Simulation summary

| compound | space group | system | functional | remark | result |
|---|---|---|---|---|---|
| Mg3HgS4(010) | Pmn2_1 | outermost layer MgHgS2, subsurface Mg2S2, from the bulk band edges | HSE | - | electron affinity 3.87 eV |
| CaZn(CO3)2 | R-3 | Li on Zn's site | r2SCAN with HSE06 band edges | further charges may be stable | unpaired electrons (charge 0) 1; unpaired electrons (charge -1) 0.00 |